Computed values

compound  space group  functional  result
Nb<sub>6</sub>RhAl  Pm-3  DFT (r2SCAN)  mean Bader charge (Nb) 0.33 e; mean Bader charge (Rh) -1.76 e; mean Bader charge (Al) -0.21 e
beryllium hypophosphite  P4<sub>1</sub>2<sub>1</sub>2  r²SCAN+rVV10  mean Bader charge (Be) 1.77 e; mean Bader charge (H) -0.56 e; mean Bader charge (P) 3.45 e; mean Bader charge (O) -1.61 e
LiHoS<sub>2</sub>  R-3m  DFT (r2SCAN)  mean Bader charge (Li) 0.91 e; mean Bader charge (Ho) 1.95 e; mean Bader charge (S) -1.43 e
triclinic AlCl4Hg2Tl  No. 1  r²SCAN+rVV10  mean Bader charge (Tl) 0.72 e; mean Bader charge (Hg) 0.05 e; mean Bader charge (Al) 2.46 e; mean Bader charge (Cl) -0.82 e
monoclinic K3Sr2Te6U  No. 12  r²SCAN+rVV10  mean Bader charge (K) 0.80 e; mean Bader charge (Sr) 1.47 e; mean Bader charge (U) 1.82 e; mean Bader charge (Te) -1.19 e
Li3MnPtO6  C2  DFT (r2SCAN)  mean Bader charge (Li) 0.91 e; mean Bader charge (Mn) 1.97 e; mean Bader charge (Pt) 1.73 e; mean Bader charge (O) -1.07 e
Nb<sub>5</sub>Co<sub>4</sub>P<sub>4</sub>  I4/m  DFT (r2SCAN)  mean Bader charge (Nb) 1.02 e; mean Bader charge (Co) 0.01 e; mean Bader charge (P) -1.28 e
NaLi3NiTeO6  C2  r²SCAN+U  mean Bader charge (Na) 0.85 e; mean Bader charge (Li) 0.91 e; mean Bader charge (Ni) 1.29 e; mean Bader charge (Te) 3.34 e; mean Bader charge (O) -1.37 e